Q: What does r²SCAN, with independent particles give for As7 Ge8 Hf1 Se1 Ta7 [P4mm]?
A: The Im(ñ) of the film at 365 nm is 2.59 and the 365 nm refractive index (RI) of the film is 3.97.